First-principles data

HSE06 hybrid DFT gives magnesium cyanamide in R3̄m (ε = +3% along [0001], all other strain components zero) a calculated bandgap of 4.79 eV.
HSE06 hybrid DFT gives cotunnite (lead chloride) (at a pressure of 2 GPa) a calculated bandgap of 4.82 eV. When PbCl2 (orthorhombic, Pnma) at ambient pressure is measured, the band gap is 4.86 eV (5 K, from n=1 and n=2 excitons, assumed hydrogenic, exciton series).
r2SCAN meta-GGA predicts that MgZn3S3Se in Amm2 has a calculated bandgap of 2.50 eV.
r2SCAN meta-GGA predicts that Cs₂KMoBrF₅ in I4mm has a calculated bandgap of 2.70 eV.
DFT (PBEsol) gives Sn₃Ge₃Si₂ in Pmm2 a calculated bandgap of 0.00 eV.
WC predicts that NaIrSe2 in P-3m1 has a calculated bandgap of 0.69 eV.
HSE06 hybrid DFT gives CaNiCu₄ in P6̄m2 a calculated bandgap of 0.00 eV.
optPBE-vdW gives CuHg₂GaS₄ in I4̄2m a calculated bandgap of 0.00 eV.
r2SCAN meta-GGA gives La₆IrO₁₂ in R3̄ (ε = +2.4% along [0001], all other strain components zero) a calculated bandgap of 1.12 eV.
WC predicts that MoNbRuCu in P2/m (cell parameters taken from TaNbRuCu) has a calculated bandgap of 0.00 eV.
HSE06 hybrid DFT gives Ti2V3C4 in C2/m (at 4 GPa) a calculated bandgap of 0.00 eV.
HSE06 hybrid DFT gives ZrNbS₃Te in P3m1 a calculated bandgap of 0.00 eV.